Er on Ga2AsSb(001)
functional: r2SCAN meta-GGA
interface energy: -3.44 J/m²

Lu₅Si₃–Ge(001) interface
functional: r2SCAN meta-GGA
interface energy: 0.131 J/m²

Pb on CdSe(10-10)
functional: r2SCAN meta-GGA
interface energy: 0.167 J/m²

Tl on BAs(001)
functional: r2SCAN meta-GGA
interface energy: 0.611 J/m²

Au–GaSb(110) interface
functional: r2SCAN meta-GGA
interface energy: 0.438 J/m²

Mg–ZnSe(110) interface
functional: r2SCAN meta-GGA
interface energy: -1.07 J/m²

Y₃Si₅–Si(111) interface, with Hf segregation
functional: r2SCAN meta-GGA
interface energy: -0.0689 J/m²

CaSi–InAlP₂(110) interface
functional: r2SCAN meta-GGA
interface energy: -0.129 J/m²

Ru–InAlAs₂(001) interface
functional: r2SCAN meta-GGA
interface energy: 0.983 J/m²

PtGe–InGaAs₂(110) interface
functional: r2SCAN meta-GGA
interface energy: 0.752 J/m²

TiN on ZnSe(110)
functional: r2SCAN meta-GGA
interface energy: 1.29 J/m²

SrGe on Ge(111)
functional: r2SCAN meta-GGA
interface energy: 0.344 J/m²

Pb on CdS(0001)
functional: r2SCAN meta-GGA
interface energy: 0.216 J/m²

Ti–Si(001) interface
functional: r2SCAN meta-GGA
interface energy: -1.35 J/m²

YSb on GaAs(110)
functional: r2SCAN meta-GGA
interface energy: 0.570 J/m²

ZrN–GaAs(001) interface
functional: r2SCAN meta-GGA
interface energy: 1.37 J/m²

Cr3Ge on SiGe(110)
functional: r2SCAN meta-GGA
interface energy: 1.54 J/m²

Ga–GaSb(001) interface
functional: r2SCAN meta-GGA
interface energy: 0.523 J/m²

Sc₃Si₅–InP(110) interface
functional: r2SCAN meta-GGA
interface energy: 0.207 J/m²

YGe–Ge(111) interface
functional: r2SCAN meta-GGA
interface energy: 0.663 J/m²

WSi2 on BP(001)
functional: r2SCAN meta-GGA
interface energy: 1.92 J/m²

In on SiGe(110)
functional: r2SCAN meta-GGA
interface energy: 0.480 J/m²

ZrSi–ZnSe(110) interface
functional: r2SCAN meta-GGA
interface energy: -0.482 J/m²

Lu₃Si₅–CdTe(001) interface
functional: r2SCAN meta-GGA
interface energy: -0.306 J/m²